DFT results

crystal  symmetry  system  functional  remark  result
Ta(NH3)Br5* isomerization to Ta(HBr)(NH2)Br4* on ε-TaN(10-11) (N termination)  -  -  harmonic transition-state theory on RPBE//rev-vdW-DF2  the path may rise further; only an estimate, as no saddle converged  log10 of the forward rate constant in s⁻¹ (200 °C) 0.4; log10 of the forward rate constant in s⁻¹ (300 °C) 2.6; log10 of the forward rate constant in s⁻¹ (400 °C) 4.2
HF2⁻ attack on a SiF3-GeH3 cluster representing SiGe with Si–Ge bond rupture in aqueous medium  -  associative pathway, 3 additional explicit waters, etchant concentration 1 mol/L  LC-ωPBE-D3(BJ)/SMD//B3LYP-D4  this method missed its lab check; a structure keeps a stray imaginary mode  Gibbs energy of the product complex relative to the separated reactants (25 °C) -130.7 kJ/mol
diamond cubic Si  Fd-3m  Pt on Si's site, in its lowest form at each charge  HSE06  the spin is unsure  change in formation energy at a hydrostatic volume change of -1.5% (charge -1, Fermi level at the valence band top) -19 meV; change in formation energy at a hydrostatic volume change of +1.5% (charge -1, Fermi level at the valence band top) 16 meV; change in formation energy at +2% biaxial strain in the (001) plane in the most favourable orientation (charge -1, Fermi level at the valence band top) -385 meV; change in formation energy at -1% strain under uniaxial stress along [110] in the most favourable orientation (charge -1, Fermi level at the valence band top) -148 meV; change in formation energy at +1% strain under uniaxial stress along [110] in the most favourable orientation (charge -1, Fermi level at the valence band top) -136 meV
amorphous In-Ga-Zn oxide (In:Ga:Zn = 1:4:1)  -  Ga atom (bonded to 4 O; 3.21 Å from the defect) at interstitial H (charge +1; as a hydroxyl; nearest metals Ga at 2.5 Å, In at 2.7 Å, Ga at 2.8 Å, In at 3.1 Å and Ga at 3.2 Å)  r2SCAN  not checked against measurements; a learned potential made the glass; without the cell's charged background, about 0.2 eV higher per unit of positive charge; with the core hole its sign may differ  initial-state Ga 1s binding-energy shift (relative to its element's mean in the defect-free film) 0.50 eV; initial-state Ga 1s binding-energy shift (relative to the same atom without the defect) 0.18 eV